Formula	Symmetry	Case	Method	Result
RbHfF5	Cmce	-	r2SCAN	mean on site force constant (Rb) 30 N/m; mean on site force constant (Hf) 472 N/m; mean on site force constant (F) 132 N/m
orthorhombic Ti3SnO8	Immm, No. 71	Ti 2p3/2 core level	HSE06	binding energy from the valence band top 455.87 eV